Simulation summary

[r2SCAN+D4] WS₄ (Cm): electron density-of-states effective mass = 1.67 m_e, smallest splitting between the lowest and next conduction bands near the conduction band minimum = 0.01 eV, smallest principal value of the conduction-band effective mass tensor = 0.32 m_e, electron effective mass in the heaviest direction = 4.48 m_e, interband spacing to the next-higher band at the electron band edge = 0.01 eV, hole density-of-states effective mass = 1.63 m_e
[r2SCAN+rVV10] orthorhombic Ca₂Si: electron density-of-states effective mass = 0.39 m_e, smallest principal value of the conduction-band effective mass tensor = 0.14 m_e, electron effective mass in the heaviest direction = 0.72 m_e, interband spacing to the next-higher band at the electron band edge = 0.85 eV, hole density-of-states effective mass = 0.85 m_e, m_h* along the lightest direction = 0.22 m_e
[r2SCAN meta-GGA] chalcopyrite ZnGeP2 (I-42d): electron density-of-states effective mass = 1.12 m_e, smallest principal value of the conduction-band effective mass tensor = 0.32 m_e, electron effective mass in the heaviest direction = 0.48 m_e, interband spacing to the next-higher band at the electron band edge = 0.37 eV, hole density-of-states effective mass = 0.53 m_e, m_h* along the lightest direction = 0.37 m_e; vs measured: hole mass 0.5 m_e (260 to 430 K, transport)
[r2SCAN meta-GGA] NaZnAs (Pca2₁): electron density-of-states effective mass = 0.17 m_e, smallest principal value of the conduction-band effective mass tensor = 0.12 m_e, electron effective mass in the heaviest direction = 0.28 m_e, interband spacing to the next-higher band at the electron band edge = 0.34 eV, hole density-of-states effective mass = 0.80 m_e, m_h* along the lightest direction = 0.26 m_e
[r2SCAN+rVV10] Mn₂SnS₃ (P-3m1): electron density-of-states effective mass = 4.98 m_e, smallest principal value of the conduction-band effective mass tensor = 0.93 m_e, electron effective mass in the heaviest direction = 2.21 m_e, interband spacing to the next-higher band at the electron band edge = 0.17 eV, hole density-of-states effective mass = 1.60 m_e, m_h* along the lightest direction = 0.28 m_e
[r2SCAN+rVV10] Ga₃Sb₂As (Cmc2₁): electron density-of-states effective mass = 0.22 m_e, smallest principal value of the conduction-band effective mass tensor = 0.09 m_e, electron effective mass in the heaviest direction = 0.68 m_e, interband spacing to the next-higher band at the electron band edge = 0.03 eV, hole density-of-states effective mass = 0.57 m_e, m_h* along the lightest direction = 0.34 m_e
[r2SCAN meta-GGA] beta-SnSe (Cmcm): electron density-of-states effective mass = 0.57 m_e, smallest principal value of the conduction-band effective mass tensor = 0.07 m_e, electron effective mass in the heaviest direction = 2.05 m_e, interband spacing to the next-higher band at the electron band edge = 3.24 eV, hole density-of-states effective mass = 0.24 m_e, m_h* along the lightest direction = 0.07 m_e; vs measured: SnSe (orthorhombic, distorted NaCl, Pnma): hole mass 0.15 m_e
[r2SCAN+rVV10] TlAlSe₂ (I4/mcm): electron density-of-states effective mass = 0.306 m_e, smallest principal value of the conduction-band effective mass tensor = 0.178 m_e, electron effective mass in the heaviest direction = 0.421 m_e, interband spacing to the next-higher band at the electron band edge = 3.08 eV, hole density-of-states effective mass = 1.281 m_e, m_h* along the lightest direction = 0.401 m_e